First-principles data

- c-silicon, N_i center, net charge +1 e: HSE06 hybrid DFT (remark: from a small supercell, whose images affect the defect strongly) d_NN(N–Si) 1.69 angstrom, N–Si stretching force constant for the nearest Si atom 24.0 eV/Å², distance from N to each of its 2nd to 3rd closest Si neighbors 1.78 angstrom, k_stretch(N–Si) for the 2nd–3rd closest Si atoms to N 12.7 eV/Å²